Computed values

When the Zr_Hf–V_O complex in ferroelectric orthorhombic HfO2 (charge -1, spin 1/2, on the O site with 4 Hf at a mean 2.18 Å, about C1 symmetry, nucleus: Hf with 6 O at 2.05 to 2.22 Å, 3.22 Å from the atom with the most spin) is calculated with HSE06 (remark: hardly checked against measurements for such a metal; the electron may be partly the host's own; the orbital term is left out, and may be large; the isotropic part lacks core polarization), the isotropic ¹⁷⁷Hf hyperfine coupling a is 1.26 MHz and the axial ¹⁷⁷Hf hyperfine coupling b (A∥ = a + 2b) is 4.40 MHz.